First-principles data

Task: estimate the rVV10 result for an ultrathin sheet of ordered W₀.₅Mo₀.₅O₃ [Pm] (2 layers thick).
Answer: reciprocal of the direction-averaged inverse hole effective mass 1.235 m0